First-principles data

Calculations on MnW<sub>3</sub> (Pm-3n) with r2SCAN yield an interband imaginary permittivity ε″ at 3 eV of 22 and an interband imaginary permittivity ε″ at 5 eV of 14.